Computed values

GaN, F dopant on a N site next to a Ca dopant on a Ga site, charge +1, atom: Ca with 3 N at 2.21 to 2.24 Å and 1 F at 2.22 Å, part of the defect / r²SCAN ΔSCF (remark: such values missed their lab check, which had only other elements) / Ca 2p core-level shift with respect to Ca_Ga in the -1 charge state: 1.62 eV / Ca 2p initial-state CLS vs. Ca_Ga (q = -1): 1.61 eV / final-state relaxation contribution to the Ca 2p BE shift (reference: Ca on the Ga sublattice at charge -1): 0.01 eV